First-principles data

r²SCAN run on Y3Rh9In3Si2 (P-62m) finished: nearest neighbours (Rh–Si) = 2.39 Å, nearest neighbours (Rh–In) = 2.71 Å, nearest neighbours (Y–Rh) = 2.84 Å
r²SCAN run on tetragonal VPt2Au (P4/mmm) finished: nearest neighbours (V–Pt) = 2.65 Å, nearest neighbours (Au–Au) = 2.78 Å
r²SCAN run on trigonal La3N2S (P-3m1) finished: nearest neighbours (La–N) = 2.58 Å, nearest neighbours (La–S) = 2.97 Å
r²SCAN run on monoclinic Ca2FeN2 (C2/m) finished: nearest neighbours (Fe–N) = 1.87 Å, nearest neighbours (Ca–N) = 2.32 Å
r2SCAN+rVV10 run on rhombohedral K4La3PuS8 (R-3m) finished: nearest neighbours (Pu–S) = 2.84 Å, nearest neighbours (La–S) = 2.90 Å, nearest neighbours (K–S) = 3.21 Å
r2SCAN+rVV10 run on Sr3ScSb3 (P21/c) finished: nearest neighbours (Sc–Sb) = 2.77 Å, nearest neighbours (Sr–Sb) = 3.23 Å
r²SCAN run on AgMg2WO6 (P21/c) finished: nearest neighbours (W–O) = 1.88 Å, nearest neighbours (Ag–O) = 2.00 Å, nearest neighbours (Mg–O) = 2.03 Å
r²SCAN run on Sr2Ir5Ga4 (Fmmm) finished: nearest neighbours (Ir–Ga) = 2.44 Å, nearest neighbours (Sr–Ga) = 3.28 Å
r²SCAN run on MnCoSb (P4/nmm) finished: nearest neighbours (Mn–Co) = 2.55 Å, nearest neighbours (Co–Sb) = 2.60 Å
r²SCAN run on Zr2TiNi2Pd2As4 (Pm) finished: nearest neighbours (Ni–As) = 2.34 Å, nearest neighbours (Pd–As) = 2.52 Å, nearest neighbours (Ti–As) = 2.66 Å, nearest neighbours (Zr–As) = 2.67 Å
r²SCAN run on BaAgAu4 (F-43m) finished: nearest neighbours (Au–Au) = 2.82 Å, nearest neighbours (Ag–Au) = 3.33 Å, nearest neighbours (Ba–Au) = 3.33 Å
r²SCAN run on orthorhombic Sr2PdZn3 (Fmmm) finished: nearest neighbours (Pd–Zn) = 2.55 Å, nearest neighbours (Sr–Zn) = 3.31 Å
r2SCAN+rVV10 run on orthorhombic CsNaP3 (Fmmm) finished: nearest neighbours (P–P) = 2.15 Å, nearest neighbours (Na–P) = 3.11 Å, nearest neighbours (Cs–P) = 3.55 Å
r²SCAN run on Y4Ni2Ag5 (P2/m) finished: nearest neighbours (Ni–Ni) = 2.46 Å, nearest neighbours (Ni–Ag) = 2.73 Å, nearest neighbours (Y–Ni) = 2.74 Å, nearest neighbours (Ag–Ag) = 2.83 Å
r²SCAN run on tetragonal Li2PuCl6 (P4_2/mnm) finished: nearest neighbours (Li–Cl) = 2.55 Å, nearest neighbours (Pu–Cl) = 2.60 Å
r²SCAN run on monoclinic Sr2CmNbO6 (P2_1/c) finished: nearest neighbours (Nb–O) = 2.00 Å, nearest neighbours (Cm–O) = 2.32 Å, nearest neighbours (Sr–O) = 2.50 Å
r²SCAN run on hexagonal CeMgCu2 (P6_3/mmc) finished: nearest neighbours (Mg–Cu) = 2.76 Å, nearest neighbours (Ce–Cu) = 2.86 Å
r2SCAN+rVV10 run on Rb3SbAt (C2/m) finished: nearest neighbours (Sb–Sb) = 2.93 Å, nearest neighbours (Rb–Rb) = 3.49 Å, nearest neighbours (Rb–Sb) = 3.66 Å, nearest neighbours (Rb–At) = 3.70 Å
r2SCAN+U run on trigonal BaYPuO6 (P-31c) finished: nearest neighbours (Pu–O) = 2.00 Å, nearest neighbours (Y–O) = 2.26 Å, nearest neighbours (Ba–O) = 2.72 Å
r²SCAN run on rhombohedral Na4Pm3YS8 (R-3m) finished: nearest neighbours (Y–S) = 2.77 Å, nearest neighbours (Pm–S) = 2.82 Å, nearest neighbours (Na–S) = 2.93 Å
r²SCAN run on monoclinic Sr2ZnWO6 finished: nearest neighbours (W–O) = 1.92 Å, nearest neighbours (Zn–O) = 2.09 Å, nearest neighbours (Sr–O) = 2.54 Å
r²SCAN run on cubic BaSrBiSbO6 (F-43m) finished: nearest neighbours (Sb–O) = 1.98 Å, nearest neighbours (Bi–O) = 2.28 Å, nearest neighbours (Ba–O) = 3.02 Å, nearest neighbours (Sr–O) = 3.02 Å
r²SCAN run on SrRuZn2Ga (P4/mmm) finished: nearest neighbours (Ru–Ga) = 2.36 Å, nearest neighbours (Ru–Zn) = 2.41 Å, nearest neighbours (Sr–Zn) = 3.37 Å
r2SCAN+U run on orthorhombic Rb3Mn2Cl4F3 (Imm2) finished: nearest neighbours (Mn–F) = 2.12 Å, nearest neighbours (Mn–Cl) = 2.54 Å, nearest neighbours (Rb–F) = 2.93 Å, nearest neighbours (Rb–Cl) = 3.15 Å